First-principles data

Compound, Case, Functional, Remark, "Average cant angle of the tails, measured from the surface normal [°]"
uncovered (110) surface of SnO₂ with the rutile structure, "ordered monolayer of the amine C10H6F17N (R-NH2 → RNH2*, R = 1H,1H,2H,2H-perfluorodecyl), coverage 3.11 molecules nm⁻², 2 per surface cell", rev-vdW-DF2, this kind of calculation missed its lab check; sensitive to the slab's thickness; such tilts were far too large, 41.5